DFT results

Hf(HI)(NH)I adsorbed on HfN(100) exposing both Hf and N atoms | rev-vdW-DF2 (remark: the program warned about an electronic state; some starts fell apart, so it may be short-lived) | d_Hf–N of the adsorbed species: 1.97 Å | d_N–H of the adsorbed species: 1.02 Å